DFT results

We ran r²SCAN+rVV10 on Hf(NEt2)4 adsorbed on α-cristobalite SiO2(101) with 2.4 OSiMe3 and 2.4 OH per nm² (non-dissociative adsorption, θ = 0.61 nm⁻²) (remark: not checked against measurements; one of several forms of this termination) and found that its adsorption energy (negative if bound) is -0.91 eV.